Calculated properties

PBEsol gives Pb3SrNb2O9 [P-3m1] a lowest optical phonon at the zone centre (negative if imaginary) of -144.2 cm⁻¹, a mean electronic relative permittivity of 5.481, a long-wavelength refractive index (mean over directions) of 2.341 and a birefringence (extraordinary less ordinary index) of -0.425.

HSE06 predicts that AgInCl4 [I-4] (at 3 GPa) has a lowest optical phonon at the zone centre (negative if imaginary) of 34.59 cm⁻¹.

CHGNet 0.3.0 (machine-learned potential) predicts that WMoSn [I4/mmm] (-1% (001) biaxial strain) (remark: doubtful: it relaxed to a cell whose proportions differ from the given one's by over 8%) has a lowest optical phonon at the zone centre (negative if imaginary) of 36.69 cm⁻¹.

PBEsol predicts that Pt7Ni2 [P-31m] (at 7.5 GPa) has a lowest optical phonon at the zone centre (negative if imaginary) of 71.24 cm⁻¹.

PBEsol0 gives SrCaGe [F-43m] a lowest optical phonon at the zone centre (negative if imaginary) of 141.5 cm⁻¹.

r²SCAN gives HfNb2N [P4/nmm] a lowest optical phonon at the zone centre (negative if imaginary) of 69.84 cm⁻¹.

PBEsol predicts that ScTi5W2Zn4 [I4/mmm] has a lowest optical phonon at the zone centre (negative if imaginary) of 82.28 cm⁻¹.

PBEsol predicts that MgCdHg2Se4 [I-42m] (+1.6% uniaxial strain along [100]) has a lowest optical phonon at the zone centre (negative if imaginary) of 23.43 cm⁻¹.

BEEF-vdW gives Ti2Ir [I4/mmm] a lowest optical phonon at the zone centre (negative if imaginary) of 170.4 cm⁻¹.

PBEsol gives In2ZnSiN4 [Pm] a lowest optical phonon at the zone centre (negative if imaginary) of 82.28 cm⁻¹.

r²SCAN gives CsRb2Na3As2 [R-3m] a lowest optical phonon at the zone centre (negative if imaginary) of -28.29 cm⁻¹.

PET-OMAD-S (machine-learned potential) predicts that ordered Ge0.6Si0.4 [Imm2] has a lowest optical phonon at the zone centre (negative if imaginary) of 63.24 cm⁻¹.